Simulation summary

## Li3CuO3 [P42/mnm, No. 136]
an optimally tuned hybrid with spin-orbit coupling results
calculated band gap: 3.5 eV
measured: Li3CuO3 (phase not stated): band gap 0.88 eV (298 K, n-type)

## orthorhombic YCrO3
r²SCAN+U+rVV10 results
volume: 11 Å³ per atom

## CoCu3Al6 [P3m1, No. 156]
r2SCAN results
volume: 14 Å³ per atom

## TlBi3O4Cl2 [P4/mmm, No. 123]
HSE06 results
calculated band gap: 2.0 eV

## Cs12BiHg12Sb11Se36 [Cm, No. 8]
HSEsol results
calculated band gap with spin-orbit coupling: 1.32 eV
density: 6.07 g/cm³
energy above competing phases: 32 meV/atom

## Sc2Mo2C3 [C2/m, No. 12]
r2SCAN results
shear modulus: 118 GPa
Young's modulus: 286 GPa

## α-HgS, Ag_Hg defect
the study of a defect (r²SCAN+rVV10, against HSE06's band edges, with one trapped carrier's self-interaction removed) results
defect's formation energy in mid-gap, under the growth that favours it: 0.38 eV

## MnFe5Al6 [C2/m, No. 12]
r2SCAN results
density: 5.43 g/cm³
energy above competing phases: 64 meV/atom
cohesive energy: 4.21 eV/atom
states at Fermi level: 0.47 per eV per atom

## GdCd5 [Cmmm, No. 65]
r2SCAN results
mean energy of a set of vacancies: 0.72 eV

## Sc4AgAlSi4 [P4/m, No. 83], (130) surface
r2SCAN results
surface energy: 1.4 J/m²

## Sc2ZrO5 [Pnma]
HSE06 results
calculated least direct gap: 4.93 eV
calculated band gap with spin-orbit coupling: 4.93 eV
density: 4.45 g/cm³
energy above competing phases: 147 meV/atom

## CsCd4As3 [P4/mmm, No. 123]
an optimally tuned hybrid with spin-orbit coupling results
calculated band gap: 0.7 eV